First-principles data

Formula  Space group  Theory  Result
Sr3Ag7In2  R-3m, no. 166  r²SCAN  theoretical bandgap energy 0.00 eV
HfCu4ZnAl2  R-3m  r²SCAN  minimum copper–zinc bond distance d_min 2.44 Å; minimum copper–aluminum bond distance d_min 2.47 Å; minimum hafnium–copper bond distance d_min 2.72 Å
C15H9I2N  P-1, no. 2  r²SCAN+rVV10  ΔE(VB1–VB2) 0.00 eV
Na3MnBr6  C2/c, no. 15  r²SCAN+U+rVV10  V_zz at the Mn nucleus 4.00 ×10²¹ V/m²; asymmetry parameter η of the Mn EFG tensor 0.05; absolute value of eQV_zz/h at the manganese nucleus 31.9 MHz; position of the highest-frequency peak in the manganese NQR spectrum 9.57 MHz